First-principles data

Vacancy-mediated Be diffusion in cubic NbC (space group #225) (on Nb's site, paired with a vacancy of Nb) was studied in RPBE on r²SCAN geometries (remark: the same calculation in r2SCAN missed its lab check; the ideal crystal is unstable in this method), where its activation energy of diffusion at a fixed vacancy concentration equals 3.10 eV. the gas-phase dissociation Zr(vinyl)(NMe2)3 → Zr(NMe2)3 + C2H3 was studied in r²SCAN-D4//ωB97X-D3(BJ) (remark: not checked against measurements), where its bond dissociation energy at 0 K equals 3.31 eV. the gas-phase dissociative ionization e⁻ + Mg(NH2)(NHtBu) → Mg(NHtBu) + NH2⁺ + 2 e⁻ was studied in B2GP-PLYP-D3(BJ)//ωB97X-D3(BJ) (remark: not checked against measurements), where its thermochemical threshold energy at 0 K equals 14.64 eV. layered hexagonal (held flat) Al0.67Sc0.33N with C on 2.08% of the anion sites and O on 2.08% of the anion sites (stress-free, one quasi-random Al32Sc16CN46O cell) was studied in HSE06 on r²SCAN+rVV10 geometries (remark: not checked against measurements), where its energy relative to the wurtzite phase equals 79.3 meV per formula unit. Within DFT (r2SCAN), one added water molecule (whole or as two hydroxyls) in amorphous Ga-Zn oxide (Ga:Zn = 2:1) (Fermi level at the conduction band minimum, against water vapour) (remark: a learned potential made the glass; not checked against measurements, and a related check on crystals missed; without dispersion) is found to have a standard deviation over sites beside voids of the formation energy (charge 0, as two hydroxyls) of 0.37 eV and a standard deviation over sites beside voids of the formation energy (charge 0, as a whole molecule) of 0.11 eV. Zr-site co-substituted SrZrO3 perovskite (1 Y + 1 Nb, 8-f.u. cell) (lowest arrangement found, stress-free, space group P-1, pseudocubic axes a ≤ b ≤ c) was studied in PBEsol on r²SCAN+rVV10 geometries (remark: not checked against measurements), where its mean Born effective charge of O along a equals -2.79 e, its mean Born effective charge of O along b equals -2.80 e and its mean Born effective charge of O along c equals -2.80 e. Within DFT (r2SCAN), fcc Au with K in place of Au at its Σ7 (321)[-111] symmetric tilt grain boundary (one K atom per 0.32 nm² of boundary, pulled along its normal at 0 K with the lateral lattice held, 44-site bicrystal 5.1 Å across at its narrowest with boundaries 12 Å apart) (remark: not checked against measurements; a rearranged structure's, as it gave way in part first, so it may depend much on the loading steps; usually a few % past an instability) is found to have an ideal tensile strength (the highest normal stress) of 7.1 GPa. The reaction N2H4(g) + Cl* → N2H3* + HCl(g) (exchange with a surface group; the molecule's H atom bonds to the surface group's Cl atom, and the rest of the molecule stays on the surface) at a surface Ga atom on H-passivated GaN(0001), except at the reaction site (H on three top atoms in four, a neighbouring Ga bears H, 1.05 nm² cell) was studied in HSE06-D3(BJ)//r²SCAN+rVV10 (remark: not checked against measurements), where its adsorption energy before reaction (negative if bound) equals -2.48 eV and its reaction energy (from the separated reactants to the separated products) equals -0.12 eV. Within r²SCAN+rVV10, the band of the O-H stretch of hydrogen-bonded OH bonded to Si (mixed with the O-H stretch of weakly hydrogen-bonded OH bonded to Hf and Si; the lower in wavenumber of 2 such; one mode per cell) at the reacting site after the step O-HfCl3* + HCOOH → O-HfCl2(O2CH)* + HCl (earlier: HfCl4 binds at O-H and loses Cl as HCl) on low-cristobalite SiO2(101) (single-silanol coverage: 4.9 nm⁻²) (1.6 nm² cell) (remark: such values missed their lab check in r2SCAN+rVV10; the product may have lower forms; rough for a hydrogen-bonded group) is found to have an anharmonic wavenumber (Morse estimate) of 3400 cm-1. An O atom (bonded to 1 Ga and 3 Zn; 2.90 Å from the defect) at an O vacancy (charge +2; the missing O was bonded to 1 Ga and 3 Zn; nearest metals Zn at 2.5 Å, Zn at 2.7 Å, Zn at 2.8 Å, Zn at 2.9 Å and Ga at 3.0 Å) in amorphous Ga-Zn-O with Ga:Zn = 1:2 was studied in DFT (r2SCAN) (remark: not checked against measurements; a learned potential made the glass; includes a lasting rearrangement of the glass; without the cell's charged background, about 0.2 eV higher per unit of positive charge; with the core hole its sign may differ), where its initial-state O 1s binding-energy shift (relative to its element's mean in the defect-free film) equals 0.09 eV and its initial-state O 1s binding-energy shift (relative to the same atom without the defect) equals -0.05 eV. Within HSE06 (relaxed in HSE06), one H trapped in an O vacancy in amorphous SnO2 (mean over sites) (remark: a learned potential made the glass; not checked against measurements) is found to have a reaction energy per H of filling the vacancy from H2 gas (negative if favourable) (charge 0 when empty and +1 when filled, Fermi level at the conduction band minimum) of -0.54 eV and a reaction energy per H of filling the vacancy from H2 gas (negative if favourable) (charge +2 when empty and +1 when filled, Fermi level at the conduction band minimum) of 0.23 eV. An Y_Ga center in zinc blende GaSb (space group #216) (neutral, Y relaxed off the site, like an interstitial beside a vacancy) was studied in r²SCAN + T-matrix and Boltzmann transport (remark: this method missed its lab check), where its threshold defect concentration (lowering the lattice thermal conductivity at 300 K by 10%) equals 1.4e+18 cm⁻³ and its threshold defect concentration (lowering the lattice thermal conductivity at 300 K by 50%) equals 2.5e+19 cm⁻³. Within DFT (r2SCAN), a suspended 0.76 nm diameter [100]-oriented nanowire of orthorhombic Cu3Al (space group #59) (with the a axis shorter than b, 16 atoms per repeat, as Al4Cu12) is found to have a mean change in bond length on relaxing from the ideal cut of -0.5 % and a largest distance between nuclei across the wire of 6.6 Å. The band of the bend of SiH bonded to Ge and two Si (2 modes per cell) beside the reacting site before the step GeH4(g) → GeH3* + H* (at two bonded surface atoms (bare Ge and bare Ge)) on (110)-oriented silicon with hydrogen surface termination outside the reaction site (1.3 nm² cell) was studied in r²SCAN+rVV10 (remark: not checked against measurements), where its infrared intensity (per cell, field normal to the surface) equals 1.3 km/mol. the gas-phase reaction HfI4 + CH3CH2OH → Hf(CH3CH2O)I3 + HI was studied in transition-state theory with Eckart tunneling on r²SCAN-D4//ωB97X-D3(BJ) (remark: the same calculation in ωB97M-V missed its lab check on rates), where its log10 of the rate constant in cm³ molecule⁻¹ s⁻¹ (100 °C, high-pressure limit) equals -13.3, its log10 of the rate constant in cm³ molecule⁻¹ s⁻¹ (200 °C, high-pressure limit) equals -13.5, its log10 of the rate constant in cm³ molecule⁻¹ s⁻¹ (300 °C, high-pressure limit) equals -13.6 and its log10 of the rate constant in cm³ molecule⁻¹ s⁻¹ (400 °C, high-pressure limit) equals -13.6. Within DD-RSH-CAM, a B_Mg center in tetragonal ordered Mg0.5Zn0.5Se (space group #115) (an ordered alloy) (remark: this method missed its lab check) is found to have a highest stable charge of 1 e and a lowest stable charge of -1 e. Within harmonic transition-state theory on rev-vdW-DF2, the reaction SiF* → F* + Si* on Si-terminated tetragonal WSi2(112) precovered with 4.8 Cl per nm² (1.24 nm² cell) (remark: this method missed its lab check on clean surfaces' barriers; the surface itself rearranges; the layer rearranges into a higher form than its reference, and a lower one may exist) is found to have a log10 of the backward rate constant in s⁻¹ (300 °C, per site at unit coverages) of 1.2. SiF3-SiF3 as a silicon cluster model, Si-Si bond oxidized by H2O2(aq) (3 further explicit waters, etchant at 1 mol/L, multistep oxidation) was studied in LC-ωPBE-D3(BJ)/SMD//B3LYP-D4 (remark: this method missed its lab check; no saddle was found, so a constrained structure stands in for it), where its Gibbs energy of the sixth transition state relative to the separated reactants (Si-O breaks, 25 °C) equals 2.9 kJ/mol. the SiHBr3* → SiHBr2* + Br* elementary reaction on Si-terminated ZrSi2 ((021) facet, axes c < a < b) was studied in optB88-vdW//rev-vdW-DF2 (remark: the same calculation in rev-vdW-DF2 missed its lab check; the saddle is mainly another motion than the bond's breaking), where its activation barrier from the adsorbed reactant equals 0.19 eV and its energy of the transition state relative to the gas-phase reactant equals -0.40 eV. Within r²SCAN+rVV10, wurtzite AlN with Li on 4.17% of the cation sites and P on 4.17% of the cation sites (stress-free, one quasi-random Al44Li2P2N48 cell, lowest unconstrained path found for polarization reversal in 48 formula units) (remark: not checked against measurements) is found to have a switching barrier of 86.2 meV per formula unit. Within DFT (r2SCAN), Mn-doped In2O3 (Ia-3, 9.5×10²⁰ cm⁻³, 3.12% of In sites substituted) (periodic array of neutral dopants, site beside 6 O, at the undoped r2SCAN lattice, site symmetry 2) (remark: not checked against measurements; another form is close in energy, and other methods may prefer it) is found to have a mean nearest-neighbor distance of Mn of 2.099 Å, a shortest nearest-neighbor distance of Mn of 1.932 Å, a longest nearest-neighbor distance of Mn of 2.282 Å, a displacement of Mn from the lattice site of 0.09 Å, a magnetic moment per dopant of 4 μB and a mean nearest-neighbor distance of the replaced atom in the undoped host of 2.189 Å. Within harmonic transition-state theory on RPBE//rev-vdW-DF2, the reaction SiH2Cl2* → SiHCl2* + H* on Si-terminated IrSi(011) (axes b < a < c) precovered with 4.4 PF3 per nm² (1.57 nm² cell) (remark: the reactant is unbound in this method, so this means little) is found to have a log10 of the forward rate constant in s⁻¹ (200 °C) of -5.5, a log10 of the forward rate constant in s⁻¹ (300 °C) of -2.6 and a log10 of the forward rate constant in s⁻¹ (400 °C) of -0.6. Within hybrid DFT (HSE06), interstitial indium near the interface between amorphous SiO2 and amorphous InGaZnO4 in model 2 (3.7 Å into the amorphous SiO2 from interface 2, bonded to 4 O at charge +3, bonded to 1 O at charge +1, Fermi level at the VBM of amorphous InGaZnO4, against tetragonal In) (remark: one site in one model; includes a wider rearrangement of the stack; not converged with the cell's size; a hybrid's energy for a metal is a doubtful reference; not checked against measurements) is found to have a formation energy (charge +2) of -5.06 eV. Rh(CH2CHCH2)(CO)2* dissociating into Rh(CO)2* and CH2CHCH2* on Si-terminated RhSi (MnP type) (011) (indexed with b < a < c) precovered with 12.6 Si per square nanometre (1.58 nm² cell) was studied in harmonic transition-state theory on r²SCAN+rVV10//rev-vdW-DF2 (remark: the same calculation in rev-vdW-DF2 missed its lab check on clean surfaces' barriers; an adsorbed state may be short-lived; the search may have missed a lower arrangement of the layer; may be too fast, as any rise to the separated fragments isn't counted), where its log10 of the forward rate constant in s⁻¹ (200 °C) equals 10.5, its log10 of the forward rate constant in s⁻¹ (300 °C) equals 11.1 and its log10 of the forward rate constant in s⁻¹ (400 °C) equals 11.6.